Simulation summary

Formula; Theory; Remark; Maximum Mo–H bond distance in the adsorbate [angstrom]
MoH2Cp2 adsorbed on Mo(110); rev-vdW-DF2; some starts fell apart, so it may be short-lived; 1.84